Simulation summary

| Crystal | Space group | Case | Method | Result |
|---|---|---|---|---|
| tolbachite (CuCl2) | C2/m | sheet, 2 layers | rev-vdW-DF2 | net magnetic moment μ 0.31 μB/atom |
| La-Pd-Sn compound LaPdSn | Pnma | - | DFT-PBEsol | E_f -0.94 eV/atom |